Simulation summary

compound; symmetry; system; theory; remark; bulk elastic modulus [GPa]
Cs2AgRhF6 (cesium silver rhodium fluoride); Fm-3m, No. 225; -; DFT-PBEsol; -; 53
La4MgIn3; R-3m; -; PET-OMat-S (machine-learned potential); -; 43
Bi2 Cl1 S4 Y1; C2/m, No. 12; using the Bi2InS4Cl cell parameters; PET-OMAD-S (machine-learned potential); -; 61
Li2WS4; I-42m; -; DFT (LDA); doubtful: it relaxed to a cell whose proportions differ from the given one's by over 8%; 20